[r²SCAN+D3(BJ)] indium monosulfide (space group No. 225): formation energy per atom = -0.62 eV per atom; vs expt.: InS (Pnnm): formation enthalpy -133.9 kJ/mol, or -0.6939 eV/atom (298 K)